{"formula": "Ca₅N₂SeS", "sg": "Cm, No. 8", "xc": "DFT-HSE06", "mean distance from the Ca site to its first shell of neighbours [Å]": 2.483}
{"formula": "Ga₈Ni₃CoCa₄", "sg": "Cm, No. 8", "xc": "DFT-r2SCAN", "mean distance from the Ca site to its first shell of neighbours [Å]": 3.230}